PBEsol ΔSCF on HSE06 geometries predicts that a Si atom (bonded to 1 H at 1.53 Å, 1 O at 1.72 Å and 3 Si at 2.33 to 2.50 Å; bonded to the added H; 0.4 Å into the Si from the interface) at interstitial H (charge -1; 0.5 Å into the amorphous SiO2 from the interface) in a stack of SiO2/Si(111) (remark: atoms' shifts narrowly missed their lab check; one small model of the interface; the frozen core made Si's shifts 12% too large in test molecules) has a Si 2p chemical shift relative to the same atom in the absence of the defect of -0.88 eV, a Si 2p initial-state shift referenced to the same atom without the defect of -0.88 eV and a final-state (screening) contribution to the Si 2p binding energy shift relative to the same atom in the defect-free structure of 0.00 eV.